First-principles data

Q: What does r2SCAN+rVV10 give for Ba-substituted m-phase Hf0.25Zr0.75O2 (P21/c) with a Ba cation fraction of 3.12% and a compensating O-vacancy fraction of 1.56% (zero stress, one Zr24Hf7BaO63 special quasirandom structure (SQS))?
A: The mean Bader charge on Ba atoms is 1.54 e, the mean Bader charge on Zr atoms is 2.68 e, the mean Bader charge on Hf atoms is 2.72 e and the mean Bader charge on O atoms is -1.35 e.

Task: estimate the r2SCAN+rVV10 result for P42/nmc tetragonal Hf0.75Zr0.25O2, Ba on 6.25% of cation sites, compensating O vacancies on 3.12% of O sites (zero stress, one Hf23Zr7Ba2O62 special quasirandom structure (SQS)) (remark: the tetragonal cell is distorted, and is tetragonal only on average).
Answer: mean Bader charge on Ba atoms 1.54 e, mean Bader charge on Hf atoms 2.73 e, mean Bader charge on Zr atoms 2.68 e and mean Bader charge on O atoms -1.36 e